chalcopyrite AgAlSe2 in I-42d | HSE06@PBE | calculated band gap 2.19 eV [measured: band gap = 2.55 eV (chalcopyrite)]
rhombohedral MnCoRu₂O₆ in #146, m/n superlattice, m = 1, n = 1 | PBEsol (remark: not the ground state) | calculated band gap 0.00 eV
Pt2NiPdSi2 in P-4m2, 2 + 2 superlattice | WC | calculated band gap 0.00 eV
BiSbSe₂Te, nanosheet, bilayer, 180° twist, Se on top of Te | HSEsol | calculated band gap 0.98 eV